First-principles data

Formula & Symmetry & System & Functional & Remark & Result & experiment \\
\hline
6H-SiC & - & - & PBE & - & conduction-band effective mass 0.50 m_0 & electron mass = 0.61 m_e (6H) \\
titanium chromium nitride (TiCrN) & P3m1, #156 & - & PBEsol & - & cell volume per atom 11 A^3/atom & - \\
titanium tin sulfide (TiSnS$_{4}$) & Pc, #7 & +2.4% (001) biaxial strain & LDA & - & E$_{strain}$ 6.290 meV per atom; average in-plane stress (tensile positive) 2.095 GPa & - \\
Hf2ZrTiO8 & P-4m2 & at 6 GPa & PBE & - & cell volume per atom 11 A^3/atom & - \\
Sc3YAl2N6 & Cm & - & PBE & doubtful: it includes the strain energy of another functional's geometry & enthalpy of formation -1.5 eV atom⁻¹ & - \\
intermetallic MgPd$_{3}$ & Cmmm, #65 & - & LDA & doubtful: the average over energy may be far from the value at the Fermi level itself, and can even change the other way & average DOS within approximately ±0.2 eV of the Fermi level 0.684 states/eV per atom; mean magnitude of the group velocity on the Fermi surface 4.236 10⁵ m/s & - \\
Cs$_{6}$OCl$_{4}$ & R$\bar{3}$c, #167 & +2% uniaxial strain parallel to [0001] & PBEsol & - & conduction-band effective mass 0.39 m_0 & - \\
Al$_{4}$P$_{2}$AsSb & Amm2, #38 & - & PBEsol & - & conduction-band effective mass 0.28 m_0 & - \\